Calculations on ordered In$_{0.6}$Ga$_{0.4}$P$_{0.6}$Sb$_{0.1}$As$_{0.3}$ [Pm, No. 6] with HSE06 (remark: doubtful: it includes the strain energy of another functional's geometry) yield an alloy formation enthalpy from the Cm parent compounds In$_3$Ga$_2$P$_3$As$_2$ and In$_3$Ga$_2$P$_3$Sb$_2$ of -0.856 meV per atom.